DFT results

According to G0W0 with spin-orbit coupling, MoTeSe (Pm) has a calculated VBM–CBM gap of 1.20 eV. According to HSE06 hybrid DFT, In<sub>3</sub>GaP<sub>4</sub> (Pmn2<sub>1</sub>, no. 31) has a net magnetization of 0.00 μ_B/atom. According to r²SCAN, of the electrons alone, at long wavelengths, Li<sub>4</sub>Al<sub>2</sub>Ti<sub>5</sub>Nb<sub>4</sub>O<sub>25</sub> (Cmc2<sub>1</sub>, no. 36) has a linear birefringence of 0.124 and a n of 2.120. According to r²SCAN+rVV10, Ru3Sn4Sb3 (Im-3m) has a calculated density of 9.26 g/cm3, a cohesive energy of 4.47 eV per atom and a DOS at the Fermi level of 0.029 per eV per atom. According to r2SCAN meta-GGA, Ni<sub>4</sub>GeSi<sub>7</sub> (P-43m, no. 215) has a spin polarization of the current (negative for minority spin) of 0.00 %, a minimum plasma energy ħω_p over all directions of 4.75 eV, a maximum plasma frequency over all directions of 4.75 eV, a product of bulk resistivity and electron mean free path of 15.5 10⁻¹⁶ Ω m², a best-axis ρλ product of 15.5 10⁻¹⁶ Ω m² and a ρλ along the worst axis of 15.5 10⁻¹⁶ Ω m². At the r²SCAN, with independent particles level, BiAsO (P2<sub>1</sub>/m, no. 11) shows an imaginary refractive index k of the film at 365 nm of 2.39 and a film RI at 365 nm of 3.19. At the r2SCAN meta-GGA level, WMn3B4 (Cmc21) shows a bulk elastic modulus of 237 GPa. At the r²SCAN+rVV10 level, Rb<sub>2</sub>CdSnTe<sub>4</sub> (I-42m, no. 121) (temperature: 300) shows a c-axis lattice thermal conductivity at 300 K from the Boltzmann transport equation with r2SCAN of 1.44 W/(m K).